With PW91, we obtain for orthorhombic aluminum tantalate (AlTaO4) (space group Cmc2_1) (remark: doubtful: it includes the strain energy of another functional's geometry) a formation energy from the elements of -2.8 eV/atom.
With PET-OMat-S (machine-learned potential), we obtain for orthorhombic Ag3Zn3Ge2 (space group Pmm2) a bulk elastic modulus of 74 GPa.
Calculations on monoclinic scandium tantalate (ScTaO4) (space group P2_1) with PBEsol yield a formation energy from the elements of -3.3 eV/atom.
Calculations on tetragonal IrCo2Ni (space group P4/mmm) with MACE-MPA-0 (machine-learned potential) yield a polycrystalline shear modulus in the Voigt-Reuss-Hill approximation of 128.2 GPa, a Young's modulus (Voigt–Reuss–Hill average) of 324.3 GPa, an elastic modulus C11 of 411.2 GPa, an elastic modulus C12 of 101.5 GPa, an elastic modulus C13 of 171.9 GPa and an elastic modulus C33 of 356.4 GPa.
With PET-OMat-S (machine-learned potential), we obtain for trigonal Cu2SbBr (space group P3m1) a bulk elastic modulus of 46 GPa.
Calculations on orthorhombic Ag2Co2Si2O7 (space group Ama2) with PBE+U yield a largest atomic spin magnetic moment of 2.700 μB.
With EAM (force field), we obtain for Pt2Ni3Cu5 (space group C2/m) (-1.5% uniaxial strain along [100]) a strain energy of 1.611 meV atom⁻¹ and an axial stress under uniaxial loading (tensile positive) of -2.966 GPa.
With PBE, we obtain for orthorhombic GaTaSe4 (space group Cmmm) a near-Fermi-level density of states (DOS, window half-width ≈ 0.2 eV) of 0.191 states/eV per atom.